First-principles data

With MACE-MPA-0 (machine-learned potential), we obtain for a neutral W-on-Mo antisite in WMoN2 (P-6m2) (36-atom cell, from the pure elements) a defect formation energy of 0.3 eV.
Calculations on B2 ruthenium monoaluminide (110) (thickness t = 4.2 Å) with DFT-PBE yield a mean distance to the nearest neighbour of 2.577 Å, a distance between the film's outermost nuclei of 2.103 Å and a shortest distance between two atoms of 2.577 Å.